Computed values

crystal & case & method & remark & adsorption energy (negative if bound) [eV] \\
\hline
GaMe3 adsorbed on α-cristobalite SiO2(101) with 4.9 Si-CH3 per nm² & coverage 0.61 per nm², intact & r²SCAN+rVV10 & not checked against measurements & -0.40 \\